When a neutral H-site vacancy (VH) (site 1 of 2) in Rb2SiH5F (I4mm, #107) (36-atom cell) is calculated with DFT (r2SCAN), the average outward displacement of the defect's nearest neighbors is 0.009 Å and the displacement d_max of the most displaced host atom is 0.038 Å.
When the (100) surface of SrGaAlSe4 (P4/nbm) (11.5 Å film) is calculated with DFT (PBEsol), the electron affinity is 3.99 eV.